Q: What does DFT (r2SCAN) give for PdPb2 [I4/mcm, no. 140] (+1.5% equibiaxial strain in (001))?
A: The density of electronic states g(E) within roughly 0.2 eV on either side of the Fermi level is 0.495 states/eV per atom, the energy relative to the unstrained structure is 3.728 meV/atom and the average in-plane stress (tensile positive) is 1.686 GPa.

Q: What does DFT (PBEsol) give for face-centered cubic Pt (-0.5% equibiaxial strain in (001))?
A: The density of electronic states g(E) within roughly 0.2 eV on either side of the Fermi level is 1.878 states/eV per atom and the ⟨vF⟩ is 4.077 10⁵ m/s.